HSE06 predicts that Ca_C in 3C-silicon carbide (F-43m, cubic) (charge +2, Ca relaxed off the site) (remark: from a small supercell, whose images affect the defect strongly) has an on-site force constant of Ca along the softest direction of 5.2 eV/Å², a middle eigenvalue of the on-site force-constant matrix of Ca of 14.6 eV/Å² and an on-site force constant of Ca along the stiffest direction of 23.6 eV/Å².